DFT results

WC run on MoSeTe, 2D slab (remark: doubtful) finished: ionization energy = 5.54 eV
HSE06@PBE run on WSeTe, 2D slab, +2.4% biaxial strain in its plane (remark: doubtful) finished: ionization energy = 5.48 eV
PBEsol0 run on BSb, sheet finished: ionization energy = 5.09 eV
HSE06@PBE run on PtPdSe2S2, 2D slab, +1.5% uniaxial strain along a shortest lattice vector, other dimensions held (remark: doubtful) finished: ionization energy = 6.39 eV
DFT-LDA run on ordered InTe0.5Se0.5, 2D slab, +1% biaxial strain in its plane finished: ionization energy = 5.43 eV
optB88-vdW run on HfSn2S5Se, 2D slab (remark: doubtful) finished: ionization energy = 6.81 eV
PBE0@PBE run on SrPbPCl, 2D slab (remark: doubtful) finished: ionization energy = 6.64 eV
HSE06@PBE run on Ga6TeSe2S3, 2D slab, +1.6% uniaxial strain along a shortest lattice vector, other dimensions held (remark: doubtful) finished: ionization energy = 6.48 eV
DFT-LDA run on WS2, sheet, +4.8% biaxial strain in its plane finished: ionization energy = 5.72 eV
GGA-PBE run on WSeS, sheet (remark: doubtful) finished: ionization energy = 5.22 eV
HSE run on Bi2Al2As3Br3, 2D slab (remark: doubtful) finished: ionization energy = 5.63 eV
TPSS run on SiPH6F, 2D slab (remark: doubtful) finished: ionization energy = 7.15 eV
GGA-PBEsol run on Tl2Ga2SSe3, sheet (remark: doubtful) finished: ionization energy = 6.26 eV
r²SCAN run on Hf4PtS8TeSe, 2D slab finished: ionization energy = 5.31 eV
GGA-PBEsol run on calcium iodide (CaI2), 2D slab finished: ionization energy = 6.67 eV
PBE+D3 run on CdZnBr4, sheet finished: ionization energy = 7.15 eV
GGA-PBE run on tungsten telluride (WTe2), 2D slab, +1% biaxial strain in its plane finished: ionization energy = 4.11 eV
rSCAN run on ScFeCl6, 2D slab finished: ionization energy = 8.00 eV
HSE06@PBE run on ZnAl2S4, sheet finished: ionization energy = 5.80 eV
HSEsol run on PbTiCl3I3, sheet, -1.6% biaxial strain in its plane finished: ionization energy = 6.95 eV
GGA-PBE run on ordered Sn0.5Ge0.5Se1.25S0.75, 2D slab, +1.2% biaxial strain in its plane (remark: doubtful) finished: ionization energy = 5.97 eV
HSE run on tungsten diselenide (WSe2), 2D slab finished: ionization energy = 5.49 eV
WC run on BiSbCl6, 2D slab finished: ionization energy = 7.10 eV
r²SCAN run on CuNiO4, 2D slab, +3% biaxial strain in its plane finished: ionization energy = 8.03 eV
r²SCAN run on SnSSe, 2D slab (remark: doubtful) finished: ionization energy = 6.26 eV
GGA-PBE run on In2SeS, sheet finished: ionization energy = 5.58 eV
PBE+U run on CdMnCl4, sheet, +2% uniaxial strain in its plane, at right angles to a shortest lattice vector, other dimensions held finished: ionization energy = 7.27 eV
GGA-PBEsol run on Al6Se5S, 2D slab finished: ionization energy = 5.94 eV
WC run on ScBiSe2Te, 2D slab (remark: doubtful) finished: ionization energy = 6.19 eV
GGA-PBEsol run on As4P3Br3, 2D slab, +2.4% uniaxial strain along a shortest lattice vector (remark: doubtful) finished: ionization energy = 5.41 eV
GGA-PBEsol run on Sb2SeTe2, 2D slab, +1% biaxial strain in its plane finished: ionization energy = 5.03 eV
HSE run on Bi2Se2Te, sheet finished: ionization energy = 6.26 eV